Calculated properties

At the LAK on r2SCAN geometries level, an O atom (bonded to 1 In and 3 Zn; to 2 In and 2 Zn without the defect; 3.54 Å from the defect) at an O vacancy (charge +2; the missing O was bonded to 1 In and 3 Zn; nearest metals Zn at 2.1 Å, In at 2.2 Å, Zn at 2.7 Å, Zn at 2.8 Å and Ga at 3.3 Å) in amorphous InGaZnO4 of low density (5.53 g/cm³) (remark: such values missed their lab check; a learned potential made the glass; the sign means little, as η is near 1) shows a ¹⁷O NMR quadrupolar coupling parameter C_Q of 1.36 MHz.